{"compound": "Rb2K2ZnCdPbSn", "space_group": "#8", "system": "1 + 1 superlattice", "method": "HSE06", "mean distance from K to its 15 nearest neighbours [Å]": 4.123, "mean distance from Rb to its 15 nearest neighbours [Å]": 4.122}